DFT results

Within PBEsol, the (001) surface of scheelite-type LuVO4 (I41/a) (5.5 Å film) is found to have an ionization energy of 7.42 eV.
Within PBEsol, the (100) surface of Pt4GeSi (C2/m) (10.0 Å film) is found to have a WF of 4.95 eV.
a tetragonal Ni2TlS2(101) slab (I4/mmm) (10.7 Å thick film) was studied in PET-MAD-S 1.6 (machine-learned potential), where its E_surf equals 0.44 J m⁻².
Within WC, orthorhombic In3PAs2 (Pmm2) is found to have a calculated E_gap (HOMO-LUMO) of 0.000 eV.
Within PBE, a vacancy-ordered double perovskite Cs2SnI6(111) slab (20.0 Å thick film) is found to have an electron affinity of 5.42 eV.
cubic AlIn3N4 (Pm-3m) was studied in LAK (remark: doubtful: it includes the strain energy of another functional's geometry), where its ΔH_mix relative to AlN (Fm-3m) and InN (Fm-3m) equals 224.1 meV/atom.
Within PET-OMat-S (machine-learned potential), HfTa2C3 (P-3m1) is found to have a ΔEf of -0.80 eV per atom.
A neutral O vacancy (site 1 of 2) in MgZnO2 (Pmc21) (32-atom cell, from the pure elements) was studied in MACE-MPA-0+D3(BJ) (machine-learned potential), where its E_f equals 5.44 eV.